Computed values

formula  space group  system  method  remark  formation energy [eV/atom]
cubic AlCoRuZr  F-43m, #216  -  RPA@r²SCAN  doubtful: it includes the strain energy of another functional's geometry  -0.61
AgHg5Cu  I4mm  -  AM05  doubtful: it includes the strain energy of another functional's geometry  -0.02
rhombohedral CuInSn  R-3m, #166  -  SOGGA11  -  -0.11
La4CuAg2In  R-3m  -  r2SCAN meta-GGA  -  -0.33
rhombohedral ordered PbS<sub>0.5</sub>Se<sub>0.25</sub>Te<sub>0.25</sub>  R-3m, #166  R-3m order with 20% unlike pairs  r2SCAN meta-GGA  -  -0.62
W2Ir3Ni3  P-6m2  -  MS0  doubtful: it includes the strain energy of another functional's geometry  -0.20
CaGa2SiO6  Cc  -  r2SCAN meta-GGA  -  -2.67
Zr3B2  P4/mbm  -  AM05  doubtful: it includes the strain energy of another functional's geometry  -0.51
orthorhombic Cr<sub>2</sub>Rh<sub>5</sub>Ru<sub>5</sub>  Pmmm, #47  -  DFT (PBEsol)  -  0.04
orthorhombic Cu<sub>5</sub>NiRu<sub>2</sub>  Pmmm, #47  -  r2SCAN meta-GGA  -  0.21
monoclinic O<sub>2</sub>SrTa  C2/m, #12  -  r²SCAN+rVV10  doubtful: it includes the strain energy of another functional's geometry  -2.05
KCu2PSe4  I222  -  SevenNet-l3i5 (machine-learned potential)  -  -0.37